Computed values

r2SCAN gives Ga2ZnBa (No. 166) an optical reflectivity R at 450 nm of 48 %, an optical reflectivity R at 550 nm of 50 %, an optical reflectivity R at 633 nm of 48 % and an optical reflectivity R at 650 nm of 49 %. r2SCAN predicts that MgLa6Ge2 (No. 71) has a ρλ figure of merit along the worst transport axis of 55.6 ×10⁻¹⁶ Ω m² and a spin polarization of the current of 9 %. r2SCAN gives CuMg2Ge2 (No. 12) a copper electric field gradient (V_zz) of 2.16 ×10²¹ V/m², a (V_xx − V_yy)/V_zz at the Cu site of 0.68, a magnitude of e²qQ/h at the Cu site of 11.5 MHz and a highest nuclear quadrupole resonance frequency of copper of 6.17 MHz. r2SCAN gives ZrNiIr (P63/mmc) an optical reflectivity R at 450 nm of 48 %, an optical reflectivity R at 550 nm of 52 %, an optical reflectivity R at 633 nm of 54 % and an optical reflectivity R at 650 nm of 54 %. r2SCAN+U gives NiP3O9 (No. 19) a calculated smallest direct band-gap energy E_g,dir of 0.92 eV. r2SCAN+rVV10 gives AgTeSe (No. 1) a V/N of 30 Å^3/atom. r2SCAN+rVV10 gives Y6GeTe3S2 (No. 12) an elastic tensor component C11 of 135 GPa, an elastic tensor component C12 of 36.7 GPa, an elastic tensor component C13 of 53.8 GPa, an elastic tensor component C22 of 135 GPa, an elastic tensor component C23 of 53.5 GPa and an elastic tensor component C33 of 125 GPa. r2SCAN+rVV10 predicts that CNS2F5 (No. 2) has a DOS effective mass m_d* of the conduction band of 8.5 mₑ, a N_C (300 K) of 6.2e+20 per cm³, an energy difference between the first and second conduction bands of 0.03 eV, an effective hole mass of 10 mₑ, a valence band DOS mass of 11 mₑ and a N_v at 300 K of 8.9e+20 per cm³. r2SCAN+rVV10 predicts that Rb2CaSe2O6 (No. 166) has a formation energy per atom of -1.8 eV atom⁻¹. r2SCAN predicts that Sc8P4Se3 (No. 12) has an average Bader volume per Sc atom of 13.0 Å3, an average Bader volume per P atom of 28.6 Å3 and an average Bader volume per Se atom of 28.9 Å3. r2SCAN predicts that In2ZnPt3Zr3 (No. 38) has a mean Bader effective charge Q_B of Zr of 1.73 e, a mean Bader effective charge Q_B of Pt of -1.84 e, a mean Bader effective charge Q_B of Zn of 0.07 e and a mean Bader effective charge Q_B of In of 0.14 e. r2SCAN+U gives CsNiFeF6 (Imma) an a-axis hole effective mass of 1.1 mₑ, a m*_h,b of 19 mₑ and a c-axis hole effective mass of 48 mₑ. r2SCAN+rVV10 predicts that BiZnRb2H (No. 11) has an electron occupation of the 6p subshell per bismuth atom of 4.6, a centroid of the occupied Bi 6p PDOS (E_VBM = 0) of -0.91 eV, an electron occupation of the 1s subshell per hydrogen atom of 1.6 and a centroid of the occupied H 1s PDOS (E_VBM = 0) of -3.68 eV. r2SCAN gives AuCr2V3 (No. 123) a ratio of absorption cross-section to particle volume for a small sphere suspended in water at wavelengths of 400 to 700 nm of 8.9 μm²/μm³ and a ratio of absorption cross-section to particle volume for a small sphere suspended in water at wavelengths of 700 to 1350 nm of 4.0 μm²/μm³. r2SCAN predicts that Pd2Rh5Cr (No. 139) has a Cr–Rh nearest-neighbor distance of 2.64 Å, a nearest-neighbour Rh–Rh distance of 2.64 Å and a nearest-neighbour Pd–Pd distance of 2.69 Å. r2SCAN+rVV10 gives ThSb (No. 221) a thorium site moment of 0.34 Bohr magnetons.